Computed values

## Al4Pt2W2Nb [C222], external pressure of 4 GPa
r2SCAN results
maximum distance from Al to its first-shell neighbors: 2.822 Å
volume change: -1.939 %